DFT results

Crystal & Space group & Theory & Result \\
\hline
Bi$_{7}$Al$_{16}$NbSe$_{32}$ & I4 & r2SCAN & energy of formation -0.85 eV/atom \\
TaGa(1 1 2) & Cmcm & r2SCAN & surface energy 2.07 J/m2 \\
TlAuO$_{2}$ & R$\bar{3}$m & r2SCAN+rVV10 & energy of formation -0.52 eV/atom \\
Sm$_{8}$HfPd$_{7}$Sb$_{16}$ & I$\bar{4}$m2 & r2SCAN & density 8.64 g/cm³; energy above competing phases 60 meV/atom; states at Fermi level 0.54 per eV per atom \\
BaZn$_{2}$O$_{3}$ & Cmc2$_{1}$ & HSE06 with spin-orbit coupling where it matters, over all directions & mean electron mass 0.34 m_e \\
K3Sc(PO4)2 & P-3m1 & r2SCAN+rVV10 & density 3.06 g/cm³; energy above competing phases 6 meV/atom; cohesive energy 5.45 eV/atom \\
Sr$_{16}$Mn$_{7}$ZrMo$_{8}$O$_{48}$ & P$\bar{1}$ & r2SCAN+U & density 5.48 g/cm³; energy above competing phases 4 meV/atom \\
spinel Lu$_{2}$CdS$_{4}$(3 1 1) & - & r2SCAN & surface energy 0.79 J/m2 \\